Simulation summary

At the PBEsol ΔSCF on r2SCAN+rVV10 geometries level, a Nb atom (bonded to 5 Cl, and to O of the surface) of intact adsorbed NbCl5 on O-precovered Ru(0001) (0.25 ML, hcp sites, 2×2) (surface coverage 0.99 nm⁻²) (remark: its lab check passed, but had no case like this; its calibration, in a metal, may not carry over; less sure for a transition metal in a compound) shows a Nb 3d5/2 binding energy (referenced to the Fermi level, calibrated to one measured line) of 204.72 eV.